Calculated properties

Crystal	Symmetry	Functional	Formation energy per atom [eV/atom]	experimental value
W$_{3}$Ni$_{2}$Cs$_{2}$O$_{12}$	No. 198	r²SCAN+U	-2.06	-
SnLa$_{2}$S$_{4}$	No. 122	r²SCAN+rVV10	-1.91	-
1T-TiTe2	P-3m1	optB86b-vdW	-0.71	formation enthalpy -50.9 kcal/mol
Sc7MoN8	Cmmm	GGA-PBEsol	-1.90	-
Ga$_{3}$ZnCd$_{2}$As$_{3}$S$_{3}$	No. 25	r²SCAN	-0.63	-
Ca3Ni8ScO16	Pm	r²SCAN	-1.81	-
Fe$_{2}$O$_{3}$	No. 12	HSE	-1.73	Fe2O3 (α, R-3c): formation enthalpy -824.2 kJ/mol (298 K)
Al2TiO5	P-1	r²SCAN	-3.30	Al2TiO5 (Cmcm): formation enthalpy -629.9 kcal/mol, or -3.414 eV/atom (298 K)
Ga$_{2}$AgSi$_{2}$AsP$_{4}$	No. 1	r²SCAN	-0.28	-
Al$_{3}$Ni	No. 62	r²SCAN	-0.41	formation enthalpy -150.7 kJ/mol (ε)
FeCuLa$_{2}$O$_{6}$	No. 148	HSE	-2.38	-
Ba3SnS	Pnma	HSEsol	-1.34	-